We ran PBEsol with a finer k-mesh on r2SCAN+rVV10 geometries on a hexagonal wurtzite Al0.67Sc0.33N(0001) slab between the Ti-terminated (111) surfaces of two TiN electrodes shorted together (8 cation planes thick, ordered alloy with zigzag chains of the rarer cation, rock-salt TiN strained to fit the film, abrupt single-domain model, with 1/3 H added for each outermost cation at its top interface, polarized away from the top interface) (remark: not checked against measurements; the electrode is strained by up to 5.6%; includes any change in the interface's reconstruction) and found that its energy change from the stoichiometric interface (relative to H2 at 0 K, uncorrected) is -0.30 eV per H added.